DFT results

Q: What does DFT-r2SCAN give for the (111) facet of eta-carbide W₃Fe₃C (remark: on the W side of (111), next to Fe and W)?
A: The H₂ dissociated-state energy with the fragments next to each other (r2SCAN meta-GGA) is -1.14 eV.

Q: What does DFT-r2SCAN give for the (110) facet of TaMo (Cmmm)?
A: The E_surf is 3.17 J m-2.

Task: estimate the G0W0 from r2SCAN result for rhombohedral C3S.
Answer: bandgap calculated with G0W0 5.70 eV

Task: estimate the DFT-r2SCAN result for the (112) facet of BaSr₃Ti₄O₁₂ (I4mm).
Answer: E_surf 1.22 J m-2